We ran DD-r2SCANH with spin-orbit coupling on Sr6ScAl(BO3)6 in R-3 and found that its offset of the lowest direct gap above the band gap computed with DD-r²SCANH is 0.05 eV.

When Na6BaSn2O6 (sodium barium tin oxide) in #148 is calculated with DD-r2SCANH with spin-orbit coupling, the offset of the lowest direct gap above the band gap computed with DD-r²SCANH is 0.20 eV.

When Ag2HgSiSe3S in #8 is calculated with DD-r2SCANH with spin-orbit coupling, the offset of the lowest direct gap above the band gap computed with DD-r²SCANH is 0.07 eV.

When KBaBi intermetallic in #216 is calculated with DD-r2SCANH with spin-orbit coupling, the offset of the lowest direct gap above the band gap computed with DD-r²SCANH is 0.53 eV.

We ran DD-r2SCANH with spin-orbit coupling on FeSeS in #31 and found that its offset of the lowest direct gap above the band gap computed with DD-r²SCANH is 0.44 eV.

We ran DD-r2SCANH with spin-orbit coupling on Cs2HfO3 (cesium hafnium oxide) in #63 and found that its offset of the lowest direct gap above the band gap computed with DD-r²SCANH is 0.01 eV.

When IrAsS in R3m is calculated with DD-r2SCANH with spin-orbit coupling, the offset of the lowest direct gap above the band gap computed with DD-r²SCANH is 1.05 eV.

We ran DD-r2SCANH on CrAlP (chromium aluminum phosphide) in #107 and found that its offset of the lowest direct gap above the band gap computed with DD-r²SCANH is 0.39 eV.